Calculated properties

* ilmenite cobalt titanate, (0001) surface, 9.2 Å film: DFT (r2SCAN) (remark: doubtful: it includes the strain energy of another functional's geometry) surface energy 1.24 J/m²
* rhombohedral CoPt [R3m], (11-20) surface, 6.7 Å film: PET-OMat-S (machine-learned potential) surface energy 2.13 J/m²
* CsCl-type LuCd [Pm-3m], (1 1 0) surface, 15.3 Å film: r2SCAN+SOC surface energy 1.19 J/m²
* tetragonal WPd<sub>3</sub>Cu<sub>2</sub> [P4/mmm], (1 1 0) surface, 3.9 Å film: MACE-MPA-0 (machine-learned potential) surface energy 1.66 J/m²
* tetragonal Ni<sub>2</sub>CuAl [I4/mmm], (1 0 0) surface, 7.4 Å film: DFT (LDA) (remark: doubtful: it includes the strain energy of another functional's geometry) surface energy 2.43 J/m²
* LaZn2GaAl [Imm2], (100) surface, 10.5 Å film: DFT (r2SCAN) surface energy 1.29 J/m²
* tetragonal Ag<sub>2</sub>SiAs<sub>2</sub> [I-42d], (1 1 0) surface, 12.0 Å film: hybrid DFT (HSE06) surface energy 0.45 J/m²
* orthorhombic Rb<sub>2</sub>Ni<sub>3</sub>S<sub>4</sub> [Fmmm], (1 1 0) surface, 7.5 Å film: WC (remark: doubtful: it includes the strain energy of another functional's geometry) surface energy 0.89 J/m²